PBEsol+D3(BJ) run on BaSO4 in Pnma (remark: doubtful: it includes the strain energy of another functional's geometry) finished: formation energy = -2.45 eV atom⁻¹ [observed: formation enthalpy = -1473.2 kJ/mol (298 K)]